L21 Co2FeAl(111) on a MAX-phase Ti2AlN(0001) substrate | r2SCAN+rVV10 | work of interfacial separation: 4.74 J m-2 | minimum interfacial distance: 2.10 Å | work function difference (Co2FeAl minus Ti2AlN): -0.89 eV
1T-PtTe2(0001) on a rock-salt TbAs(100) substrate | r2SCAN+rVV10 | work of interfacial separation: 0.55 J m-2 | minimum interfacial distance: 3.21 Å | work function difference (PtTe2 minus TbAs): 0.51 eV
cubic HfO2(110) on a wolframite NiWO4(120) substrate | r2SCAN+rVV10 | work of interfacial separation: 2.03 J m-2 | minimum interfacial distance: 1.84 Å | interface dipole: -1.40 eV
CrB-type NiB(010) on a fcc Ag(100) substrate | r2SCAN+rVV10 | work of interfacial separation: 2.90 J m-2 | minimum interfacial distance: 2.41 Å | work function difference (NiB minus Ag): 0.85 eV
Cr(110) in contact with Sr-ended SrHfO3(101) | r2SCAN+rVV10 (remark: this method failed a lab check: a work of adhesion's change between two substrates) | work of separation (WoS): 1.75 J m-2 | adhesion work (no more than twice the surface energy of the metal): 1.75 J m-2 | angle of contact: 116 degrees
orthorhombic Na2PtO2(001) on a monoclinic MgWO4(010) substrate | r2SCAN+rVV10 | work of interfacial separation: 0.83 J m-2 | minimum interfacial distance: 2.23 Å | interface dipole: -1.74 eV
hexagonal Nb2AlC(0001) on a hexagonal MoTe2(0001) substrate | r2SCAN+rVV10 (remark: this method failed a lab check: work of separation) | work of interfacial separation: 1.89 J m-2
trigonal HfTe2(0001) on a cubic AlAs(110) substrate | r2SCAN+rVV10 (remark: this method failed a lab check: work of separation) | work of interfacial separation: 0.22 J m-2
tetragonal AgAlSe2(101) on a tetragonal AgGaS2(101) substrate | r2SCAN+rVV10 | work of separation (WoS): 1.26 J m-2 | minimum distance across the interface: 2.26 Å | interface dipole: 0.24 eV
CuZn(110) in contact with NbB(010) | r2SCAN+rVV10 | work of separation (WoS): 3.54 J m-2 | adhesion work (no more than twice the surface energy of the metal): 3.23 J m-2 | angle of contact: 0 degrees | interface distance d_int: 2.16 Å
TaN(10-10) (P-6m2) on a hexagonal Ru(10-10) substrate | r2SCAN+rVV10 | work of interfacial separation: 3.29 J m-2 | minimum interfacial distance: 2.08 Å | work function difference (TaN minus Ru): 0.60 eV
monoclinic Y2GeO5(10-1) on a monoclinic Ag2SiS3(001) substrate | r2SCAN+rVV10 | work of interfacial separation: 0.74 J m-2 | minimum interfacial distance: 2.20 Å | interface dipole: -0.28 eV